rev-vdW-DF2//r2SCAN+rVV10 gives the reaction BH3(g) → BH2* + H* (dissociative adsorption) at the two atoms of one dimer (bare Si and bare Si) on clean Si(001)-2×1, with one As atom just under the site (2.36 nm² cell) (remark: not checked against measurements) an adsorption energy before reaction (negative if bound) of -1.75 eV and a reaction energy (from the separated reactants to the product) of -1.73 eV.
transition-state theory with Eckart tunneling on PBE0-D3(BJ)//ωB97X-D3(BJ) (ωB97X-V for some structures) predicts that the gas-phase reaction MoOF4 + Si(OH)2(OSiH3)2 → MoO(OSi(OH)(OSiH3)2)F3 + HF (second reactant: a molecular model of a geminal silanol; surface modeled: silica) (remark: not checked against measurements) has a log10 of the rate constant in cm³ molecule⁻¹ s⁻¹ (100 °C, high-pressure limit) of -16.7, a log10 of the rate constant in cm³ molecule⁻¹ s⁻¹ (200 °C, high-pressure limit) of -16.6, a log10 of the rate constant in cm³ molecule⁻¹ s⁻¹ (300 °C, high-pressure limit) of -16.5 and a log10 of the rate constant in cm³ molecule⁻¹ s⁻¹ (400 °C, high-pressure limit) of -16.4.
a mean-field microkinetic model on rev-vdW-DF2 (worse than guessing on published processes) gives thermal ALD of Cu on Cu(111) from [CuCl]3, then NH3 (doses: 10 Pa for 2 s then 100 Pa for 10 s, with 5 s purges) (remark: this model missed its lab check; growth may be false or begin too cold, as the functionals may put it too far downhill; no growth of Cu; that may be false, as this functional puts deposition too far uphill) a net Cu growth per cycle (100 °C) of 0.00 atoms/nm² and a net Cu growth per cycle (200 °C) of 0.00 atoms/nm².
PBEsol predicts that the (201) symmetric tilt boundary about the [010] axis in rutile-phase SnO$_2$ (remark: not checked against measurements; may depend on the cell's size) has a work of separation of 1.45 J/m².
rev-vdW-DF2 on r2SCAN+rVV10 geometries predicts that single Zn atom on freestanding pristine monolayer 1T-HfS$_2$ (remark: the same calculation in r2SCAN+rVV10 missed its lab check) has a binding energy (at its deepest site, against the free atom, positive if bound) of 0.15 eV.
r2SCAN+rVV10 gives the etch step *TiBr2 + HBr(g) → *TiBr2-Br + H (on 1 O) (HBr splitting its H-Br bond; once the site has reacted with 2 HBr) on bare anatase TiO2(101) (1.16 nm² cell) (remark: the reference surface relaxed to a lower form; the saddle covers only a later part of the step; the site starts with other ligands than the equation's) a Ti-Br distance at the transition state (a bond that the reaction forms) of 2.96 Å and a Br-H distance at the transition state (a bond that the reaction breaks) of 1.50 Å.
RPBE ΔSCF on r2SCAN+rVV10 geometries predicts that a C atom (in C2H6Si; bonded to 3 H and Si; one of 2 alike) of reacted SiMe2Cl2 (split into C2H6Si (on Ru) and 2 × Cl (on Al and Ru)) on bare RuAl(110) (coverage 1.00 per nm²) (remark: not checked against measurements; other products may be lower) has a core-level C 1s binding-energy shift (relative to C bonded to 3 H and Si in gaseous SiMe2Cl2, after adding the adsorbate-free surface's work function) of -2.39 eV.
scalar-relativistic r2SCAN predicts that an isolated neutral Te–Lu atom pair (head-on approach along the lowest potential curve found, at the stated c.m. energy) (remark: not checked against measurements) has a distance of closest approach (at 1 eV) of 2.021 Å, a distance of closest approach (at 3 eV) of 1.948 Å, a distance of closest approach (at 10 eV) of 1.785 Å, a distance of closest approach (at 30 eV) of 1.549 Å, a distance of closest approach (at 100 eV) of 1.250 Å and a distance of closest approach (at 300 eV) of 0.986 Å.
r2SCAN+rVV10//rev-vdW-DF2 predicts that CHC(C)O(a) → CCO(a) + CH(a) on oxygen-precovered rhodium (211) at 16.9 O nm⁻² (A = 1.07 nm²) (remark: the same calculation in rev-vdW-DF2 missed its lab check on clean surfaces' barriers; the surface itself rearranges; the layer rearranges into a higher form than its reference, and a lower one may exist; an adsorbed state may be short-lived; the layer has a lower arrangement that the search missed; the energy of spin polarization is rev-vdW-DF2's; may include a further rebuilding of the surface; the layer is metastable; the slab's lower magnetic state isn't used) has an activation barrier from the adsorbed reactant of 0.87 eV.
LAK on r2SCAN geometries gives the 18 Ga atoms in amorphous oxide with a metal composition of In:Ga:Zn = 1:1:2 (pristine, quenched model 2) (remark: such values missed their lab check; a learned potential made the glass) a mean size of the quadrupole coupling C_Q of ⁷¹Ga (over all) of 15.5 MHz and a mean size of the quadrupole coupling C_Q of ⁷¹Ga (over the 16 bonded to 4 O) of 16.2 MHz.
RPBE//rev-vdW-DF2 predicts that the reaction Ni(acac)* → Ni(CH3C(O)CHC(CH2)O)* + H* on Si-terminated NiSi2(111) (acac: acetylacetonate) (remark: the barrier may be far too high, as the path may not begin at the reactant's lowest pose) has an activation barrier from the adsorbed reactant of 1.21 eV.
harmonic transition-state theory on optB88-vdW//rev-vdW-DF2 gives *C$_6$H$_6$ + *O → *cyclo[CCHCHCHCHCH] + *OH on the (111) facet of Ir (remark: the same calculation in rev-vdW-DF2 missed its lab check on barriers) a log10 of the forward rate constant in s⁻¹ (200 °C, per site at unit coverages) of -5.2, a log10 of the forward rate constant in s⁻¹ (300 °C, per site at unit coverages) of -1.9, a log10 of the forward rate constant in s⁻¹ (400 °C, per site at unit coverages) of 0.4 and a log10 of the backward rate constant in s⁻¹ (300 °C, per site at unit coverages) of 5.0.
HSE06 on r2SCAN geometries predicts that an O atom (bonded to 4 In; 3.56 Å from the defect) at an O vacancy (charge 0; the missing O was bonded to 2 In and 1 Ga; nearest metals In at 1.6 Å, In at 1.8 Å, Ga at 2.8 Å, In at 3.2 Å and In at 3.9 Å) in amorphous oxide with a metal composition of In:Ga:Zn = 4:1:1 (remark: such values missed their lab check; a learned potential made the glass; includes a lasting rearrangement of the glass) has a quadrupole coupling C_Q of ¹⁷O of -2.71 MHz.
HSE06 on r2SCAN geometries predicts that an In atom (bonded to 5 O and 1 H; to 5 O without the defect; 2.17 Å from the defect) at an O vacancy holding two H (charge 0; as two H on metals; the missing O was bonded to 2 In, 1 Ga and 1 Zn; nearest metals In at 1.8 Å, Ga at 2.1 Å, Zn at 2.4 Å, In at 2.4 Å and In at 3.4 Å) in amorphous oxide with a metal composition of In:Ga:Zn = 2:3:1 (remark: such values missed their lab check, which had only other elements; a learned potential made the glass; the sign means little, as η is near 1) has a quadrupole coupling C_Q of ¹¹⁵In of -188 MHz.
optB88-vdW//r2SCAN+rVV10 gives TaCl5 adsorbed on a full inhibitor layer of aniline (bound by aniline → C6H6N* + ½ H2; 2.6 per nm²) on clean Mo(110) surface (supercell area of 1.54 nm²) (remark: not checked against measurements) a molecular adsorption energy (negative if bound) of -1.03 eV.
RPBE//rev-vdW-DF2 gives NO adsorbed on Al/Ni-terminated NiAl(110) (remark: the same calculation in rev-vdW-DF2 missed its lab check on binding energies) a harmonic free energy of adsorption at 10 Pa (200 °C) of 0.16 eV, a harmonic free energy of adsorption at 10 Pa (300 °C) of 0.42 eV and a harmonic free energy of adsorption at 10 Pa (400 °C) of 0.66 eV.
HSE06-D3(BJ)//r2SCAN+rVV10 predicts that the etch step *NH2 + *NH → *N + NH3(g) (NH3 forming from NH2 and a neighbouring NH; once the site has reacted with 3 HCl) on bare AlN(10-10) (0.93 nm² cell) (remark: not checked against measurements; a better way to the gas may need less) has a desorption energy of the gaseous product of 1.72 eV.
HSE06 on r2SCAN geometries predicts that a Zn atom (bonded to 4 O; 1.96 Å from the defect) at an O vacancy holding one H (charge +1; as H on metal; the missing O was bonded to 1 In and 3 Zn; nearest metals Zn at 2.0 Å, Zn at 2.1 Å, Zn at 2.4 Å, In at 2.5 Å and In at 3.0 Å) in amorphous oxide with a metal composition of In:Ga:Zn = 3:1:1 (remark: such values missed their lab check; a learned potential made the glass) has a quadrupole coupling C_Q of ⁶⁷Zn of 27.7 MHz.
r²SCAN predicts that an In atom (bonded to 6 O; 2.21 Å from the defect) at an O vacancy (charge +2; the missing O was bonded to 2 In and 2 Ga; nearest metals In at 2.2 Å, Ga at 2.4 Å, In at 2.5 Å, Ga at 2.6 Å and Ga at 3.4 Å) in amorphous In-Ga-O with In:Ga = 3:1 (remark: such values missed their lab check, which had only other elements; a learned potential made the glass; includes a lasting rearrangement of the glass) has a quadrupole coupling C_Q of ¹¹⁵In of -177 MHz and a field-gradient asymmetry η of 0.87.
HISS gives Pd on Si's site in diamond cubic Si (space group Fd-3m) (net spin 0 μB at charge 0 and 1 μB at charge -1) (remark: the spin is unsure; such values missed their lab check) a relaxation energy (charge 0, from the geometry of charge -1) of 0.17 eV, a Huang Rhys factor (charge 0, from the geometry of charge -1) of 9.2, an effective phonon energy (charge 0, along the 0/-1 configuration coordinate) of 18 meV, a relaxation energy (charge -1, from the geometry of charge 0) of 0.18 eV, a Huang Rhys factor (charge -1, from the geometry of charge 0) of 13 and an effective phonon energy (charge -1, along the 0/-1 configuration coordinate) of 13 meV.
r2SCAN ΔSCF on r2SCAN+rVV10 geometries gives a surface Si atom (bonded to H, 4 Ni and Si; 0.1 Å above the adsorbate-free surface's top heavy atom; one of 2 alike) beside reacted H2Se (split into Se (on Ni and Si) and 2 × H (on Si)) on clean NiSi(010) (Pnma setting, b the shortest axis) (adsorbed at an areal density of 0.89/nm²) (remark: its lab check passed, but had no case like this; the thin slab distorts; the surface is metastable, as it has a lower form; other products may be lower) a core-level Si 2p3/2 binding energy (from the Fermi level, calibrated to one measured line) of 99.10 eV, a core-level Si 2p3/2 binding-energy shift (relative to the substrate's own line) of -0.46 eV, an initial-state part of the Si 2p3/2 shift (relative to the substrate's own line) of -0.57 eV and a final-state (screening) part of the Si 2p3/2 shift (relative to the substrate's own line) of 0.11 eV.
scalar-relativistic MP2 gives an isolated neutral F–Mn atom pair (head-on approach along the lowest potential curve found, at the stated c.m. energy) (remark: not checked against measurements) a distance of closest approach (at 1 eV) of 1.349 Å, a distance of closest approach (at 3 eV) of 1.294 Å, a distance of closest approach (at 10 eV) of 1.174 Å, a distance of closest approach (at 30 eV) of 0.995 Å, a distance of closest approach (at 100 eV) of 0.753 Å and a distance of closest approach (at 300 eV) of 0.564 Å.
HSE06 gives Cr on Ga's site in InGaZnO4 (space group P2/m) (Ga and Zn ordered in rows, charge 0, spin 3/2, about Cs symmetry) a net spin on all the Cr atoms of 2.82 electrons, a net spin on all the Ga atoms of 0.02 electrons, a net spin on all the In atoms of 0.01 electrons, a net spin on all the O atoms of 0.14 electrons and a net spin on all the Zn atoms of 0.01 electrons.
RPBE at r2SCAN's lattice predicts that the Al$_\text{Si}$-C$_\text{i}$ complex in 4H-SiC (4H polytype, charge 0, Cs symmetry, local vibrational mode: the highest of 2, mainly a stretch of C-C) has a harmonic wavenumber of 1744 cm-1.
HSE06 gives Ti$_\text{Nb}$ in rhombohedral LiNbO$_3$ (space group #161) (remark: less sure for a partly filled d or f shell; the host's gap is unsure; this method missed its lab check) a transition level above valence band (+3/+2) of 1.12 eV and a transition level below conduction band (+3/+2) of 4.11 eV.
harmonic transition-state theory on RPBE//rev-vdW-DF2 gives the reaction H$_2$O* + Cl* → HCl* + OH* on Si-terminated Mo$_5$Si$_3$(110) a log10 of the forward rate constant in s⁻¹ (200 °C, per site at unit coverages) of 4.6, a log10 of the forward rate constant in s⁻¹ (300 °C, per site at unit coverages) of 5.8, a log10 of the forward rate constant in s⁻¹ (400 °C, per site at unit coverages) of 6.7 and a log10 of the backward rate constant in s⁻¹ (300 °C, per site at unit coverages) of 9.8.
HSE06 gives a C dangling bond (backed by three Si, a C adatom over a second-layer C) near the interface of SiO2 on the polar faces of 4H-SiC (model 2) (0.4 Å from interface 1 on the amorphous SiO$_2$ side, Si-face (0001) 4H-SiC/SiO$_2$ interface) (remark: one site in one model; one charge is only metastable; this method missed its lab check) a transition level above valence band of 4H-SiC (0/-1) of 3.37 eV, a transition level below conduction band of 4H-SiC (0/-1) of -0.24 eV, a transition level above valence band of amorphous SiO2 (0/-1) of 5.63 eV and a transition level below conduction band of amorphous SiO2 (0/-1) of 1.84 eV.
ωB97M-V//PBE0-D3(BJ) predicts that the gas-phase reaction [Sn(OMe)4]2 → 2 Sn(OMe)4 (remark: not checked against measurements) has a dissociation enthalpy at 298 K of 152.9 kJ/mol, a Gibbs energy of reaction at 298 K and 1 bar of 87 kJ/mol, a Gibbs energy of reaction at 500 K and 1 bar of 44 kJ/mol and a Gibbs energy of reaction at 700 K and 1 bar of 2 kJ/mol.
scalar-relativistic r2SCAN predicts that an isolated pair of neutral Ti and Rb atoms (lowest electronic state found, the interaction energy over the bare nuclei's repulsion) (remark: not checked against measurements; r2SCAN's free Ti atom has a configuration that isn't the lowest in CCSD(T)) has a screening function (1 Å apart) of 0.0112, a screening function (1.1 Å apart) of 0.00824, a screening function (1.2 Å apart) of 0.00610, a screening function (1.3 Å apart) of 0.00450, a screening function (1.4 Å apart) of 0.00330 and a screening function (1.5 Å apart) of 0.00242.
PBEsol predicts that the band of the O-H stretch of hydrogen-bonded OH bonded to Mo (one mode per cell) at the reacting site after the step O-MoCl4* + H2O → O-MoCl3(OH)* + HCl (earlier: MoCl5 binds at O-H and loses Cl as HCl) on hydroxylated α-cristobalite SiO$_2$(101) (single silanols, 4.9 OH/nm²) (simulation cell of 1.6 nm²) (remark: not checked against measurements; the product may have lower forms) has an infrared intensity (per cell, field normal to the surface) of 200 km/mol.
B2GP-PLYP-D3(BJ)//ωB97X-D3(BJ) predicts that the F⁻ + H channel of DEA to gaseous HF (remark: not checked against measurements) has a thermochemical threshold energy at 0 K of 2.33 eV.
optB88-vdW//rev-vdW-DF2 gives CH$_2$CHCHC adsorbed on the Si-terminated TiSi(210) surface (b < c < a) (remark: the same calculation in rev-vdW-DF2 missed its lab check) a formation energy (against CH4(g) and H2(g)) of 4.05 eV.